Simulation summary

Compound  Space group  Case  Theory  Remark  Result
NbGe2  P3212  neutral Nb vacancy, 27-atom cell  PBEsol  -  average outward relaxation of the first-neighbor shell around the defect -0.048 Å; maximum host-atom displacement 0.131 Å
BC2N  #17  neutral C monovacancy (next to 2 C and 2 N), -0.8% biaxial strain in the (010) plane, 64-atom supercell  PBEsol  -  average outward relaxation of the first-neighbor shell around the defect 0.145 Å; maximum host-atom displacement 0.173 Å
Mo3ReS8  #25  neutral Mo monovacancy (site 3 of 3), 24-atom supercell  r2SCAN+D3(BJ)  -  average outward relaxation of the first-neighbor shell around the defect -0.002 Å; maximum host-atom displacement 0.067 Å
Ge5Si9  #8  neutral Ge monovacancy (site 3 of 5), 42-atom supercell  PBE  -  average outward relaxation of the first-neighbor shell around the defect -0.351 Å; maximum host-atom displacement 0.469 Å
Ni2Si  Fm-3m  neutral Si vacancy, 24-atom cell  PBE  -  average outward relaxation of the first-neighbor shell around the defect -0.062 Å; maximum host-atom displacement 0.062 Å
Sc2AuGaTe5  #156  neutral Te monovacancy (site 3 of 5), 36-atom supercell  rev-vdW-DF2  -  average outward relaxation of the first-neighbor shell around the defect 0.032 Å; maximum host-atom displacement 0.147 Å
InGa5N6  #156  neutral N monovacancy (site 1 of 6), 36-atom supercell  r2SCAN  -  average outward relaxation of the first-neighbor shell around the defect -0.070 Å; maximum host-atom displacement 0.266 Å
molybdenum mononitride  #194  neutral Mo monovacancy (site 1 of 2), -1% biaxial strain in the (0001) plane, 32-atom supercell  PBE  -  average outward relaxation of the first-neighbor shell around the defect 0.025 Å; maximum host-atom displacement 0.179 Å
CdSnSb2  P3m1  neutral Sb-on-Sn antisite, 36-atom cell  PBEsol  -  average outward relaxation of the first-neighbor shell around the defect 0.055 Å; maximum host-atom displacement 0.103 Å
Janus SnSSe  P3m1  neutral Se vacancy, under +0.8% of biaxial strain in the (0001) plane, 27-atom cell  PBE+D3(BJ)  -  average outward relaxation of the first-neighbor shell around the defect 0.213 Å; maximum host-atom displacement 0.218 Å
ordered GaSe0.5S0.5  #156  neutral S monovacancy (site 4 of 4), 48-atom supercell  PBE+D3(BJ)  -  average outward relaxation of the first-neighbor shell around the defect -0.318 Å; maximum host-atom displacement 0.318 Å
D022 vanadium trialuminide  #139  neutral Al monovacancy (site 2 of 2), 36-atom supercell  PBE  -  average outward relaxation of the first-neighbor shell around the defect -0.056 Å; maximum host-atom displacement 0.196 Å
TiIrSi2  P21/m  neutral Ir vacancy, 32-atom cell  PBEsol  -  average outward relaxation of the first-neighbor shell around the defect -0.091 Å; maximum host-atom displacement 0.273 Å
Fe9CoPt2  #10  neutral Pt-on-Fe antisite (site 3 of 6), 24-atom supercell  r2SCAN  doubtful: a label or description may not fit the structure that was computed  average outward relaxation of the first-neighbor shell around the defect 0.033 Å
potassium lutetium tetrafluoride  #166  neutral Lu monovacancy, 24-atom supercell  PBEsol  -  average outward relaxation of the first-neighbor shell around the defect -0.069 Å; maximum host-atom displacement 1.694 Å
TaAsO5  #129  neutral O monovacancy (next to 2 Ta), 28-atom supercell  PBE  -  average outward relaxation of the first-neighbor shell around the defect 0.107 Å; maximum host-atom displacement 0.200 Å
hexagonal lanthana  -  neutral La monovacancy, +1.5% biaxial strain in the (0001) plane, 30-atom supercell  PBEsol  -  average outward relaxation of the first-neighbor shell around the defect 0.328 Å; maximum host-atom displacement 0.867 Å
Hf2ZrSnO8  #47  neutral O monovacancy (next to 3 Hf), 24-atom supercell  PBEsol  -  average outward relaxation of the first-neighbor shell around the defect 0.005 Å; maximum host-atom displacement 0.046 Å
M'-yttrium tantalate  #13  neutral Y-on-Ta antisite, 24-atom supercell  PBE  -  average outward relaxation of the first-neighbor shell around the defect 0.194 Å; maximum host-atom displacement 0.343 Å
rutile chromium dioxide  -  neutral Cr monovacancy, 24-atom supercell  PBEsol  -  average outward relaxation of the first-neighbor shell around the defect 0.173 Å; maximum host-atom displacement 0.225 Å
ordered GaAs0.6Sb0.4  #8  neutral As monovacancy (site 2 of 3), 30-atom supercell  r2SCAN  -  average outward relaxation of the first-neighbor shell around the defect -0.259 Å; maximum host-atom displacement 0.405 Å
HgZn2Sn3P6  P-4m2  neutral Hg-on-Zn antisite, 24-atom cell  PBE  -  average outward relaxation of the first-neighbor shell around the defect 0.140 Å; maximum host-atom displacement 0.163 Å
ordered H2Cd0.5Zn0.5O2  #10  neutral O monovacancy (1-fold site), 30-atom supercell  r2SCAN+D3(BJ)  -  average outward relaxation of the first-neighbor shell around the defect -0.932 Å; maximum host-atom displacement 1.036 Å
CsCl-type ruthenium monosilicide  -  neutral Si monovacancy, 32-atom supercell  PBEsol  -  average outward relaxation of the first-neighbor shell around the defect 0.051 Å; maximum host-atom displacement 0.084 Å